Simulation summary

| Compound | Case | Method | Remark | Result |
|---|---|---|---|---|
| the aqueous cleavage of the Si-N bond of Si(NHSiH3)2F-NHSiH3 (a cluster model of silicon nitride) by HF with H3PO4 | 3 further explicit waters, etchant at 1 mol/L, its parts already together, associative path | ωB97M-V/SMD//B3LYP-D4 | this method missed its lab check | ΔE_elec of the reactant complex vs. separated reactants -33.5 kJ mol⁻¹; TS1 electronic energy relative to infinitely separated reactants (Si-F bond forming, H transferring) -18.3 kJ mol⁻¹; first-intermediate (adduct) electronic energy relative to the free reactants -94.8 kJ mol⁻¹; electronic energy ΔE of the second TS (transfer of 2 H) measured from the separated reactants -65.7 kJ mol⁻¹; electronic energy ΔE of intermediate 2 (adduct) referenced to the free reactants -87.7 kJ mol⁻¹; E_el(TS3, Si–O forming) − E_el(separated reactants) -74.9 kJ mol⁻¹ |
| cleavage of the Nb–O bond by H3PO4 in water for the NbO(OH)2-ONbO(OH)2 cluster model of Nb2O5 | 3 additional explicit waters, etchant concentration 1 mol/L, via initial coordination of the entering group to the metal | ωB97M-V/SMD//B3LYP-D4 | this method missed its lab check; includes the metal's uptake of water; the metal may hold too few waters; forms with a further bridge, which can be much lower, were left out | ΔE_elec of the reactant complex vs. separated reactants -69.5 kJ mol⁻¹; electronic energy of the first transition state (Nb-O bond formation) relative to the separated reactants -60.9 kJ mol⁻¹; ΔE_el(INT1, bond intact, new non-aqua ligand on the metal) vs. separated reactants -92.0 kJ mol⁻¹; ΔE_elec of the H-transfer transition state TS2 vs. separated reactants -90.3 kJ mol⁻¹; electronic energy of the second intermediate (bond intact, new non-water ligand on the metal) relative to separated reactants -127.0 kJ mol⁻¹; relative electronic energy of TS3 (transfer of 2 H, separated reactants = 0) -106.6 kJ mol⁻¹ |
| the aqueous cleavage of the Si-N bond of SiF3-N(SiH3)2 (a cluster model of silicon nitride) by water | 3 further explicit waters, in pure water, associative path | ωB97M-V/SMD//B3LYP-D4 | this method missed its lab check | ΔE_elec of the reactant complex vs. separated reactants -21.9 kJ mol⁻¹; first-intermediate (adduct) electronic energy relative to the free reactants -55.4 kJ mol⁻¹; ΔE_elec of the H-transfer transition state TS2 vs. separated reactants -24.9 kJ mol⁻¹; electronic energy ΔE of intermediate 2 (adduct) referenced to the free reactants -51.5 kJ mol⁻¹; third-step (Si–N bond scission) transition-state electronic energy relative to the reactants at infinite separation -46.4 kJ mol⁻¹; product complex (PC) electronic energy relative to infinitely separated reactants -79.7 kJ mol⁻¹ |
| HF2⁻-induced Si–Si cleavage of Si(SiH3)2(OH)-SiH3 in water (cluster model for Si) | 1 further explicit water, etchant at 1 mol/L, associative path | ωB97M-V/SMD//B3LYP-D4 | this method missed its lab check; with so few waters the separated reactants lie too high, so the etchant seems too reactive | ΔE_elec of the reactant complex vs. separated reactants -36.8 kJ mol⁻¹; electronic energy of the first transition state (Si-F bond formation) relative to the separated reactants -9.9 kJ mol⁻¹; first-intermediate (adduct) electronic energy relative to the free reactants -24.2 kJ mol⁻¹; INT2 electronic energy relative to infinitely separated reactants (bond broken, new substituent on the central atom) 17.6 kJ mol⁻¹; ΔE_el of the H-transfer transition state TS3 vs. separated reactants 20.1 kJ mol⁻¹; product complex (PC) electronic energy relative to infinitely separated reactants -155.0 kJ mol⁻¹ |
| aqueous cleavage of the Si-B bond of Si(OH)3-BH3⁻ (a cluster model of boron-doped silicon) by water | direct reaction in pure water with 3 more waters included explicitly, no intermediate adduct | ωB97M-V/SMD//B3LYP-D4 | this method missed its lab check | ΔE_elec of the reactant complex vs. separated reactants -38.7 kJ mol⁻¹; electronic energy of the first transition state relative to the separated reactants (2 H transfers) 103.1 kJ/mol; electronic energy of the first intermediate relative to the separated reactants (with the bond whole) 26.9 kJ/mol; electronic energy ΔE of the second TS (transfer of 2 H) measured from the separated reactants 35.6 kJ mol⁻¹; electronic energy of the second intermediate relative to the separated reactants (with the bond whole) -14.9 kJ/mol; electronic energy of the third transition state relative to the separated reactants (Si-O forms, Si-B breaks and 3 H transfers) 21.9 kJ/mol |
| the aqueous cleavage of the Hf-O bond of Hf(OH)3-OHf(OH)3 (a cluster model of HfO2) by HF2⁻ | 2 further explicit waters, etchant at 1 mol/L, a path on which the metal first binds the new group | ωB97M-V/SMD//B3LYP-D4 | this method missed its lab check; includes the metal's uptake of water; the metal may hold too few waters; forms with a further bridge, which can be much lower, were left out | ΔE_elec of the reactant complex vs. separated reactants -124.2 kJ mol⁻¹; electronic energy of the first transition state (Hf-F bond formation) relative to the separated reactants -102.4 kJ mol⁻¹; ΔE_el(INT1, bond intact, new non-aqua ligand on the metal) vs. separated reactants -194.3 kJ mol⁻¹; ΔE_elec of the H-transfer transition state TS2 vs. separated reactants -160.4 kJ mol⁻¹; electronic energy of the second intermediate (bond intact, new non-water ligand on the metal) relative to separated reactants -193.8 kJ mol⁻¹; E_el(TS3, Hf–F forming) − E_el(separated reactants) -170.2 kJ mol⁻¹ |
| the aqueous cleavage of the Si-O bond of Si(NHSiH3)2(OH)-OSiH3 (a cluster model of silicon oxynitride) by HF | 3 further explicit waters, etchant at 1 mol/L, associative path | ωB97M-V/SMD//B3LYP-D4 | this method missed its lab check | ΔE_elec of the reactant complex vs. separated reactants -26.7 kJ mol⁻¹; electronic energy of TS1 (Si–F bond formation and 2 H transfers) relative to the separated reactants -12.1 kJ mol⁻¹; first-intermediate (adduct) electronic energy relative to the free reactants -37.1 kJ mol⁻¹; ΔE_elec of the H-transfer transition state TS2 vs. separated reactants -25.2 kJ mol⁻¹; electronic energy ΔE of intermediate 2 (adduct) referenced to the free reactants -32.1 kJ mol⁻¹; third-step (Si–O bond scission) transition-state electronic energy relative to the reactants at infinite separation -24.4 kJ mol⁻¹ |
| wet-etch reaction in which aqueous HF cleaves the P-O bond of PO(OH)2-OPO(OH)2 (a molecular model of phosphosilicate glass) | 3 additional explicit water molecules, 1 M etchant, associative mechanism | ωB97M-V/SMD//B3LYP-D4 | this method missed its lab check | ΔE_elec of the reactant complex vs. separated reactants -83.8 kJ mol⁻¹; TS1 electronic energy relative to infinitely separated reactants (P-F bond forming, H transferring) -11.8 kJ mol⁻¹; first-intermediate (adduct) electronic energy relative to the free reactants -32.6 kJ mol⁻¹; ΔE_elec of the H-transfer transition state TS2 vs. separated reactants -31.0 kJ mol⁻¹; electronic energy ΔE of intermediate 2 (adduct) referenced to the free reactants -58.4 kJ mol⁻¹; electronic energy at the third saddle point (breaking P···O bond, transfer of H) with the separated reactants taken as zero -44.9 kJ mol⁻¹ |
| Si–N bond cleavage by aqueous NH2O⁻ in the silicon nitride cluster model Si(NHSiH3)2F-NHSiH3 | 3 additional explicit water molecules, 1 M etchant, associative mechanism | ωB97M-V/SMD//B3LYP-D4 | this method missed its lab check | ΔE_elec of the reactant complex vs. separated reactants -38.8 kJ mol⁻¹; first-intermediate (adduct) electronic energy relative to the free reactants -103.2 kJ mol⁻¹; ΔE_elec of the H-transfer transition state TS2 vs. separated reactants -45.4 kJ mol⁻¹; electronic energy ΔE of intermediate 2 (adduct) referenced to the free reactants -50.7 kJ mol⁻¹; third-step (Si–N bond scission) transition-state electronic energy relative to the reactants at infinite separation -29.3 kJ mol⁻¹; product complex (PC) electronic energy relative to infinitely separated reactants -128.5 kJ mol⁻¹ |
| the aqueous cleavage of the B-O bond of B(OH)2-OSi(OH)3 (a cluster model of borosilicate glass) by acetic acid | 3 further explicit waters, etchant at 1 mol/L, associative path | ωB97M-V/SMD//B3LYP-D4 | this method missed its lab check | ΔE_elec of the reactant complex vs. separated reactants -48.5 kJ mol⁻¹; TS1 electronic energy relative to infinitely separated reactants (B-O bond forming, H transferring) -9.0 kJ mol⁻¹; first-intermediate (adduct) electronic energy relative to the free reactants -21.7 kJ mol⁻¹; ΔE_elec of the H-transfer transition state TS2 vs. separated reactants -10.0 kJ mol⁻¹; electronic energy ΔE of intermediate 2 (adduct) referenced to the free reactants -11.0 kJ mol⁻¹; third-step (B–O bond scission) transition-state electronic energy relative to the reactants at infinite separation -6.3 kJ mol⁻¹ |
| H2O2-induced Ge–Si bond oxidation in aqueous medium for a cluster mimicking SiGe beneath a native oxide film (Ge(OSiH3)2(SiH3)-SiH3) | explicit solvation by 3 extra waters, 1 molar etchant, oxidation in more than one elementary step | ωB97M-V/SMD//B3LYP-D4 | this method missed its lab check | ΔE_elec of the reactant complex vs. separated reactants -41.1 kJ mol⁻¹; electronic energy of the first transition state relative to the separated reactants (Si-O forms, Ge-Si breaks and H transfer) 44.1 kJ/mol; electronic energy of the intermediate relative to the separated reactants (with the bond broken and nothing in its place) -9.3 kJ/mol; electronic energy of the second transition state relative to the separated reactants (Ge-O forms, O-O breaks and 2 H transfers) 29.7 kJ/mol; product complex (PC) electronic energy relative to infinitely separated reactants -492.9 kJ mol⁻¹ |
| the aqueous cleavage of the Ge-N bond of Ge(OH)3-NH2 (a cluster model of the oxidised surface of a nitride of Ge) by HCl | 3 further explicit waters, etchant at 1 mol/L, its parts already together, associative path | ωB97M-V/SMD//B3LYP-D4 | this method missed its lab check | ΔE_elec of the reactant complex vs. separated reactants -91.9 kJ mol⁻¹; electronic energy of the first transition state (Ge-Cl bond formation) relative to the separated reactants -86.6 kJ mol⁻¹; E_el(adduct intermediate) − E_el(separated reactants) -103.4 kJ mol⁻¹; electronic energy of the second transition state (Ge–N bond breaking) with respect to the isolated reactants -55.9 kJ mol⁻¹; product complex (PC) electronic energy relative to infinitely separated reactants -109.3 kJ mol⁻¹ |